{"formula": "RbLiCaTe2", "sg": "I-4m2", "xc": "revM11", "calculated band gap [eV]": 7.30}
{"formula": "LuAu4", "sg": "I4/mmm", "xc": "r²SCAN", "bulk modulus [GPa]": 124}
{"formula": "LiCuF2", "sg": "R-3m, No. 166", "xc": "PBEsol", "volume [Å³ per atom]": 10.3}
{"formula": "MgY2Al", "sg": "Fm-3m, No. 225", "xc": "PBEsol", "electron-phonon coupling constant λ": 0.204, "electrons' mean free path at 300 K [nm]": 7.212}